Q: What does transition-state theory on r²SCAN+rVV10 (no better than guessing on published processes) give for the initial uptake of (ethylcyclopentadienyl)(pyrrolyl)ruthenium with no inhibitor on clean Ru(0001) compared with amorphous TiO₂ with an OH density of 4.1 nm⁻² (precursor at 10 Pa) (remark: this method missed its lab check on sticking probabilities; first steps on ideal surfaces, not a film's selectivity; one patch of a glass that a learned potential made; this approach missed its lab check on selectivity; uptake on Ru(0001) may be too high)?
A: The log10 of the Ru(0001)/TiO₂ uptake rate ratio at 350 °C is 0.7.